{"compound": "BN", "system": "phosphorus interstitial migration, zinc-blende, charge state -1", "method": "r2SCAN", "remark": "The r2SCAN search in the smaller supercell gave a path whose top lies 0.3 eV above this path's highest saddle in that same cell; this method missed its lab check", "three-dimensional diffusion barrier [eV]": 5.47}
{"compound": "Ti2Al0.75Sn0.25C", "space_group": "P6_3/mmc", "system": "disordered solid solution", "method": "r2SCAN", "ΔE_mix [meV atom⁻¹]": -18.7, "enthalpic interaction parameter [eV per shared site]": -0.399, "mass density [g cm⁻³]": 4.65, "volume in excess of the Vegard's law prediction [%]": -0.2}
{"compound": "TiSnO4", "space_group": "Cm", "system": "interstitial O", "method": "HSE06", "remark": "further charges may be stable", "E(0/-2) - E_VBM [eV]": 2.49, "E_CBM - E(0/-2) [eV]": 1.18}
{"compound": "Mn3Sr2Sb2O2", "space_group": "I4/mmm", "system": "(114) facet, terminated by half a layer of Mn over SrSb", "method": "r2SCAN", "mean in-plane tensile surface stress [N/m]": 0.5}
{"compound": "Nb0.25Ta1.75O5", "space_group": "C2/c", "system": "disordered solid solution", "method": "r2SCAN", "ΔE_mix [meV atom⁻¹]": 0.4, "enthalpic interaction parameter [eV per shared site]": 0.013, "mass density [g cm⁻³]": 8.31, "volume in excess of the Vegard's law prediction [%]": 0.0}
{"compound": "Al20Cr2Y", "space_group": "Fd-3m", "system": "(111) facet, terminated by 3 Al over CrAl3 and, on the other side, terminated by Y over 3 Al", "method": "r2SCAN", "average surface energy [J/m²]": 1.04, "mean tensile surface stress averaged over in-plane directions [N/m]": 2.4}
{"compound": "SrTi(PO4)2", "space_group": "C2/m", "system": "(001) surface, ending in half a plane of Sr over O, from the bulk band edges", "method": "r2SCAN", "electron affinity (EA) [eV]": 1.69}
{"compound": "CuMnCrO4", "space_group": "Imma", "method": "r2SCAN", "ΔE_hull [meV atom⁻¹]": 0.0, "E_coh per atom [eV atom⁻¹]": 5.01, "mass density [g cm⁻³]": 5.51}
{"compound": "monoclinic ZrO2", "space_group": "P21/c", "system": "C on O's site", "method": "HSE06", "remark": "C_O(+6) may not be converged; shallow levels aren't counted", "highest stable q [e]": 6}
{"compound": "IrCaSr3O6", "space_group": "R-3c", "system": "(10-11) facet, terminated by Sr over O, from the bulk band edges", "method": "r2SCAN", "ionization potential (IP) [eV]": 3.14}
{"compound": "Y3InO", "space_group": "Ama2", "system": "(011) surface, ending in Y over In", "method": "r2SCAN+rVV10", "workfunction [eV]": 2.99}
{"compound": "high-temperature monoclinic BiPO4", "system": "(010) facet, terminated by O over BiPO2, from the bulk band edges", "method": "HSE06", "ionization potential (IP) [eV]": 8.36}
{"compound": "paracelsian-type Ga2SrSi2O8", "system": "(102) facet, terminated by GaO2 over Ga, from the bulk band edges", "method": "HSE06", "ionization potential (IP) [eV]": 8.50}
{"compound": "Na2Te2O5", "space_group": "C2/c", "system": "hydrogen interstitial, in the growth that favours it most", "method": "r2SCAN with HSE06 band edges", "remark": "further charges may be stable", "formation energy at the VBM for charge state +1 [eV]": -1.20, "formation energy at the VBM for charge state 0 [eV]": 1.79, "formation energy at the VBM for charge state -1 [eV]": 4.75}
{"compound": "AlCa3O", "space_group": "Pm-3m", "system": "(111) facet, terminated by O over Ca3Al", "method": "r2SCAN", "workfunction [eV]": 3.43}
{"compound": "Mn2GaCr3Se8", "space_group": "R-3m", "system": "(11-20) surface, ending in half a plane of Se over half a plane of Cr, half a plane of Se and Mn2GaCrSe4", "method": "r2SCAN", "shift of the outer Se atoms toward the vacuum, relative to the slab midplane [angstrom]": -0.01}